Calculated properties

According to DFT (r2SCAN), Ag1 Bi1 Pd2 in #225 has an incompressibility of 120 GPa.
According to DFT (r2SCAN), Zr6Tc5Pt in Immm has an incompressibility of 183 GPa.
According to r²SCAN+U, Mn5 O8 in #12 has an incompressibility of 157 GPa.
According to DFT (r2SCAN), Hf3 N4 Sr1 in #166 has an incompressibility of 214 GPa.